Computed values

tetragonal lithium hydroxide (space group P4/nmm, tetragonal), nanosheet, 3 monolayers by HSE06@PBE => calculated smallest direct gap 5.524 eV
indium(III) nitride, (11-20) slab, slab thickness = 9.0 Å by HSE06 => calculated smallest direct gap 1.173 eV; vs experiment: bulk InN (P63mc): band gap = 0.7 eV (300 K, direct)
rhombohedral ordered InP0.5As0.5 (space group R3m, rhombohedral), (11-20) slab, slab thickness = 4.3 Å by HSE06 => calculated smallest direct gap 2.348 eV
3R-MoSSe (space group R3m), sheet, 2 layers by HSE03 => calculated smallest direct gap 1.525 eV